Simulation summary

Mo substituting for Si at the (110) twin boundary in MnP-type NiSi (1.47 solute atoms per nm²) was studied in GGA-PBEsol (remark: not checked against measurements), where its E_seg (best site, relative to the matching site in bulk NiSi, negative if bound) equals -1.30 eV.